First-principles data

When NiY2SnS6 in P-6m2 is calculated with PET-OMat-S (machine-learned potential), the formation energy per atom is -1.06 eV per atom. When MoReS3Te in P3m1 is calculated with DFT (PBE) (remark: doubtful: it includes the strain energy of another functional's geometry), the formation energy per atom is -0.39 eV per atom. We ran PBE+D3(BJ) on copper gallium oxide in Cmmm (started as Cmmm (form 1)) and found that its formation energy per atom is -1.10 eV per atom. We ran AM05 on Ga3As2Sb in Pm (remark: doubtful: it includes the strain energy of another functional's geometry) and found that its formation energy per atom is -0.26 eV per atom. When ordered HgSe0.75Te0.25 in P3m1 is calculated with DFT (PBEsol), the formation energy per atom is -0.18 eV per atom. When Ti3Co3Ge2Si in P-6 is calculated with r2SCAN meta-GGA, the formation energy per atom is -0.61 eV per atom. We ran r2SCAN meta-GGA on PtCoPAs in Pmm2 and found that its formation energy per atom is -0.23 eV per atom. When ordered Sn0.5Ge0.5Se2 in I-4 is calculated with r2SCAN meta-GGA, the formation energy per atom is -0.35 eV per atom. We ran r2SCAN+D3(BJ) on GaInNAs in R3m (remark: doubtful: it includes the strain energy of another functional's geometry) and found that its formation energy per atom is 0.19 eV per atom. When ordered Sn0.1875Si0.3125Ge0.5 in Cm (Cm order with 50% unlike pairs) is calculated with revTPSS (remark: doubtful: it includes the strain energy of another functional's geometry), the formation energy per atom is 0.06 eV per atom. We ran AM05 on RuSrNO2 in P4/mmm (remark: doubtful) and found that its formation energy per atom is -1.36 eV per atom. When Ge6SeTe5 in Cm is calculated with PET-OMat-S (machine-learned potential), the formation energy per atom is -0.12 eV per atom.